Computed values

formula, system, method, remark, result
polar Pca2₁ HfO2 with cation-site fractions of 12.5% La and 12.5% Nb, "fully relaxed, single Hf24La4Nb4O64 SQS", DFT (LDA), -, mean static permittivity (at fixed strain) 27.2; static permittivity along the long axis a (at fixed strain) 22.7; static permittivity along b (at fixed strain) 28.5; static permittivity along the polar axis c (at fixed strain) 30.6
silicon-alloyed rutile TiO2 containing 1 Si in place of Ti per 8 formula units, "(001)-oriented film under 0% biaxial strain, space group C2/m, axes of the ideal rutile cell with a ≤ b, single domain, 0 K, constant strain", DFT-PBEsol, the same calculation in r2SCAN+rVV10 missed its lab check; undoped rutile TiO2 comes out much too soft, mean static permittivity 109; static permittivity normal to the film 150; static permittivity along a 88.7; static permittivity along b 88.7; static permittivity along c 150